{"formula": "As1 S1 Zr1", "sg": "P4/nmm", "xc": "r2SCAN+rVV10", "cell volume per atom [Å³ per atom]": 18.2}
{"formula": "Ag3 Bi2 Na3", "sg": "R-3m", "xc": "r2SCAN+rVV10", "cell volume per atom [Å³ per atom]": 26.0}
{"formula": "Fe5 Ga2 Ge3 Mn4", "sg": "Cmmm", "xc": "r²SCAN", "cell volume per atom [Å³ per atom]": 13.2}
{"formula": "Cu1 Na1 Nb2 S4", "sg": "R-3m", "xc": "BEEF-vdW", "cell volume per atom [Å³ per atom]": 18.3}